Calculated properties

MgCdSTe (R3m), -1% biaxial strain in the (0001) plane | PBEsol | volume per atom 28 Å³ per atom
MgNi2Al (P4/mmm, tetragonal), +0.75% uniaxial strain along [110] | mBEEF | volume per atom 13 Å³ per atom